Calculated properties

1. solute H atom at the (111) pure twist boundary (Σ7 CSL) in fcc Cu, one solute atom per 1.16 nm²: PBEsol (remark: only its sign in r2SCAN was checked against measurements) change in Griffith work of interfacial separation per solute atom (Rice-Wang, negative if embrittling), solute at the energetically preferred site on either fracture surface -0.52 eV
2. Sc at the Σ19 (116)[1-10] symmetric tilt grain boundary in bcc Mo, one solute atom per 0.61 nm²: RPBE (remark: only its sign in r2SCAN was checked against measurements) solute-induced change in the work of separation per solute atom in the Rice-Wang model, solute staying where cleavage leaves it (negative = embrittling) 0.45 eV